First-principles data

Sn-site Mg in free-standing 1T-SnSe₂ single layer was studied in HSE (remark: one charge is never the lowest in HSE06 (negative U); such values missed their lab check), where its trap level Et − Ev (0/-1) equals 1.65 eV, its trap depth Ec − Et (0/-1) equals -0.12 eV, its (0/-1) transition level referenced to vacuum equals -4.93 eV, its trap level Et − Ev (-1/-2) equals 1.11 eV, its trap depth Ec − Et (-1/-2) equals 0.41 eV and its (-1/-2) transition level referenced to vacuum equals -5.47 eV. N on C's site in 4H-SiC (space group P63mc) (on the 2b site with 4 Si neighbours at a mean 1.88 Å) was studied in HSE06 + a hydrogenic model with r2SCAN's band mass (remark: the host's gap may be too narrow; this method missed its lab check), where its trap level Et − Ev (+1/0) equals 3.09 eV and its trap depth Ec − Et (+1/0) equals 0.05 eV. In experiments on SiC (4H, P63mc), the defect level below the conduction band is 100 meV, or 0.1 eV (for N, donor) and the defect level below the conduction band is 0.066 eV (for N, donor).